{"compound": "ZrVSn", "space_group": "I4/mmm", "system": "(114) surface", "method": "DFT-r2SCAN", "workfunction [eV]": 4.08}